Calculated properties

Crystal; System; Theory; Remark; Result
substitutional Sb on a Si site at the C54 TiSi2(001)/bcc Ta(110) coincidence interface; one solute atom per 1.18 nm², matched at 6:15 surface cells, rotated by 10.7°, Ta strained by 1.6% and 0.2%, with a the shortest axis and c the longest; PBEsol; "not checked against measurements; an idealized interface, with no sites tried inside the Ta"; ΔE_seg for the lowest-energy segregation site, bulk TiSi2 substitutional reference (negative = attractive) -0.64 eV
Ti substituting for Si at the coincidence interface of C54 TiSi2(001) with N-terminated TiN(111); one antisite atom per 1.38 nm², matched at 7:19 surface cells, rotated by 4.2°, TiN strained by -3.1% and -3.6%, with a the shortest axis and c the longest; RPBE; "not checked against measurements; an idealized interface, with no sites tried inside the TiN"; ΔE_seg for the lowest-energy segregation site, bulk TiSi2 substitutional reference (negative = attractive) -3.31 eV
Si→Mo substitution at the coincident-site-lattice interface of C54 TiSi2(001) and cubic 3C-SiC(111) (Si-terminated); substituting on the most open Si site, one solute atom per 0.59 nm², matched at 3:7 surface cells, rotated by 10.7°, SiC strained by 1.6% and 1%, with a the shortest axis and c the longest; r2SCAN; "not checked against measurements; an idealized interface, with no sites tried inside the SiC"; segregation energy relative to a substitutional site in bulk TiSi2 (negative = favorable segregation) -2.80 eV
Sn_Ti at the (131) twin boundary in C54 TiSi2; substituting for Ti 0.4 Å from the boundary plane, one solute atom per 0.73 nm², with a the shortest axis and c the longest; r2SCAN; not checked against measurements; segregation energy relative to a substitutional site in bulk TiSi2 (negative = favorable segregation) -0.18 eV
Co substituting for Si at the coincidence interface of C54 TiSi2(001) with two sheets of graphene; substituting for Si 4.1 Å from the interface plane, one solute atom per 0.59 nm², matched at 1:4 surface cells, rotated by 0.1°, graphene strained by -2.8% and -3.4%, with a the shortest axis and c the longest; r2SCAN+rVV10; "not checked against measurements; an idealized interface, with no sites tried inside the graphene"; segregation energy relative to a substitutional site in bulk TiSi2 (negative = favorable segregation) -0.69 eV